Computed values

Crystal	Case	Method	Remark	Result
gas-phase dissociative ionization e⁻ + PH2(OSiMe3) → PH(OSiMe3) + H⁺ + 2 e⁻	-	r2SCAN-D4//ωB97X-D3(BJ)	not checked against measurements	thermochemical threshold at 0 K 16.71 eV
Ge	point defect Ag_Ge, total spin moment of 1 μB in the -2 charge state and 0 μB in the -3 charge state	HISS	such values missed their lab check	Franck–Condon shift dFC in charge state -2, from the geometry of charge state -3 0.11 eV; Huang–Rhys factor in charge state -2, starting from the geometry of charge state -3 8.6; accepting-mode phonon energy ħΩ for charge state -2, along the -2/-3 configuration coordinate 12 meV; Franck–Condon shift dFC in charge state -3, from the geometry of charge state -2 0.11 eV; Huang–Rhys factor in charge state -3, starting from the geometry of charge state -2 8.8; accepting-mode phonon energy ħΩ for charge state -3, along the -2/-3 configuration coordinate 12 meV